Calculated properties

We ran DFT-PBEsol on FeRu5Si3Ti3 (No. 44) and found that its transverse acoustic velocity vT in polycrystalline form is 4.057 km s⁻¹ and its Debye temperature (elastic) is 574.9 K.

We ran MACE-MPA-0 (machine-learned potential) on Cd3O8Zn (No. 148) and found that its transverse acoustic velocity vT in polycrystalline form is 2.464 km s⁻¹ and its Debye temperature (elastic) is 358.6 K.

When AgAuPd2Zn (No. 63) is calculated with DFT-r2SCAN, the transverse acoustic velocity vT in polycrystalline form is 1.920 km s⁻¹ and the Debye temperature (elastic) is 258.1 K.

When HfSi4Ti5 (No. 83) is calculated with PET-MAD-S 1.6 (machine-learned potential), the transverse acoustic velocity vT in polycrystalline form is 4.091 km s⁻¹ and the Debye temperature (elastic) is 537.6 K.

We ran PET-OMat-S (machine-learned potential) on Ge2HfNi2Zr (No. 31) and found that its transverse acoustic velocity vT in polycrystalline form is 2.524 km s⁻¹ and its Debye temperature (elastic) is 337.3 K.

When InIr4O14Y3 (No. 166) is calculated with SevenNet-l3i5 (machine-learned potential), the transverse acoustic velocity vT in polycrystalline form is 3.007 km s⁻¹ and the Debye temperature (elastic) is 436.0 K.

When Al2Ca4Cu3Zn3 (No. 6) is calculated with PET-MAD-S 1.6 (machine-learned potential), the transverse acoustic velocity vT in polycrystalline form is 2.767 km s⁻¹ and the Debye temperature (elastic) is 343.2 K.

We ran SOGGA on Lu4S3Se (No. 221) and found that its transverse acoustic velocity vT in polycrystalline form is 2.158 km s⁻¹ and its Debye temperature (elastic) is 268.6 K.

When VCr2Co3Rh2 (C2/m) is calculated with SevenNet-0 (machine-learned potential), the transverse acoustic velocity vT in polycrystalline form is 2.328 km s⁻¹ and the Debye temperature (elastic) is 341.1 K.

We ran PET-OMAD-S (machine-learned potential) on Ba3Ge3Pb2SnSr3 (No. 5) and found that its transverse acoustic velocity vT in polycrystalline form is 1.661 km s⁻¹ and its Debye temperature (elastic) is 170.2 K.

When VCo8 (I4/mmm) is calculated with DFT-PBEsol (remark: doubtful), the transverse acoustic velocity vT in polycrystalline form is 3.620 km s⁻¹ and the Debye temperature (elastic) is 548.8 K.

We ran PET-OMat-S (machine-learned potential) on Ni18Al4GaSi (I4/mmm) and found that its transverse acoustic velocity vT in polycrystalline form is 3.282 km s⁻¹ and its Debye temperature (elastic) is 488.7 K.

When BeSe3Te2Zn4 (No. 44) is calculated with DFT-PBEsol, the transverse acoustic velocity vT in polycrystalline form is 2.321 km s⁻¹ and the Debye temperature (elastic) is 269.9 K.

When Ca2GdLi4Pb4Y (No. 12) is calculated with PET-OMat-S (machine-learned potential), the transverse acoustic velocity vT in polycrystalline form is 2.047 km s⁻¹ and the Debye temperature (elastic) is 228.4 K.

When BaLaO3Sr (No. 15) is calculated with MACE-MPA-0 (machine-learned potential), the transverse acoustic velocity vT in polycrystalline form is 2.604 km s⁻¹ and the Debye temperature (elastic) is 319.9 K.

When Au2CaP2Sr3 (No. 8) is calculated with PET-OMat-S (machine-learned potential), the transverse acoustic velocity vT in polycrystalline form is 1.762 km s⁻¹ and the Debye temperature (elastic) is 186.0 K.

When Fe2Ni3Pd2Pt3 (No. 1) is calculated with PET-OMat-S (machine-learned potential), the transverse acoustic velocity vT in polycrystalline form is 2.322 km s⁻¹ and the Debye temperature (elastic) is 321.0 K.

When Cd4ZnHgTe6 (P1) is calculated with PET-OMAD-S (machine-learned potential), the transverse acoustic velocity vT in polycrystalline form is 1.538 km s⁻¹ and the Debye temperature (elastic) is 160.0 K.

We ran PET-MAD-S 1.6 (machine-learned potential) on HfZr5Si3 (Amm2) and found that its transverse acoustic velocity vT in polycrystalline form is 3.028 km s⁻¹ and its Debye temperature (elastic) is 371.4 K.

When V2Fe3Al (P4/mmm) is calculated with DFT-PBEsol, the transverse acoustic velocity vT in polycrystalline form is 3.957 km s⁻¹ and the Debye temperature (elastic) is 584.7 K.

We ran SevenNet-0 (machine-learned potential) on Ge4NiPt3Ti4 (No. 215) and found that its transverse acoustic velocity vT in polycrystalline form is 1.649 km s⁻¹ and its Debye temperature (elastic) is 215.4 K.

We ran DFT-r2SCAN on BaPo4Sr3 (No. 221) and found that its transverse acoustic velocity vT in polycrystalline form is 1.746 km s⁻¹ and its Debye temperature (elastic) is 165.8 K.

When Co3Cu3Ni2 (No. 10) is calculated with EAM (force field), the transverse acoustic velocity vT in polycrystalline form is 2.784 km s⁻¹ and the Debye temperature (elastic) is 413.0 K.

We ran MACE-MPA-0 (machine-learned potential) on As2La5P2Sb (No. 12) and found that its transverse acoustic velocity vT in polycrystalline form is 2.655 km s⁻¹ and its Debye temperature (elastic) is 281.9 K.